Calculated properties

DFT (LDA) predicts that BaHfSbP (Cm) (remark: doubtful: it includes the strain energy of another functional's geometry) has a formation energy referenced to the R-3m phases of BaHfP2 and BaHfSb2 of 30.42 meV/atom.
DFT (LDA) gives Ba3Hf3Sb5P (Cm) (remark: doubtful: it includes the strain energy of another functional's geometry) a formation energy referenced to the R-3m phases of BaHfP2 and BaHfSb2 of 14.29 meV/atom.